DFT results

Calculations on monoclinic CaGa₄O₇(100) on hexagonal MoS₂(0001) with r2SCAN+rVV10 with HSE06 band edges yield a valence-band edge of CaGa₄O₇ above that of MoS₂ of -1.43 eV and a conduction-band edge of CaGa₄O₇ above that of MoS₂ of 1.61 eV.
With r2SCAN+rVV10, we obtain for Fm-3m Mg2Sn(111) on R-3c Al2O3(0001) a W_sep of 2.14 J m-2, a smallest cross-interface atomic separation of 2.22 angstrom and an interface dipole potential of 0.593 eV.